Computed values

We ran HSE06 hybrid DFT on tetragonal ordered Sc0.5Ga0.5N [No. 123] (on the lattice of ScAlN2) and found that its calculated band gap is 0.98 eV.

We ran GGA-PBE on In2AlAs3 [P3m1] and found that its lowest optical phonon at the zone centre (negative if imaginary) is 29.37 cm⁻¹.